Computed values

With r2SCAN+rVV10, we obtain for BCl3 on TiN(111) capped by 1 ML O in the N lattice sites of the next layer (molecular adsorbate, areal density 1.08 nm⁻²) (remark: an idealized termination) a min. nonbonded d(Cl···Ti), Cl in adsorbate, Ti in surface of 3.90 angstrom and a largest B-Cl bond length change, adsorbed minus free molecule of 0.002 angstrom.